DFT results

r²SCAN+rVV10 run on isolated slab with 6 metal-atom layers built from bulk P21/c Hf₀.₅Zr₀.₅O₂ in the (-111) orientation, Hf and Zr in alternate planes, with 2 H2O taken up on each face, doped with 2 N for O and 1 O vacancy per 44 Å² cell, dopants in the outermost cation layer at the face with the higher vacuum level before doping (remark: not checked against measurements) finished: mean number of cations bound to NH2 = 2, mean bond length of NH2 = 2.315 Å, mean Bader charge of NH2 = -0.64 e, shortest interatomic distance d(N–N) = 3.62 Å, minimum N–oxygen vacancy separation = 3.38 Å, average change in bond vectors far from the dopants = 0.00 Å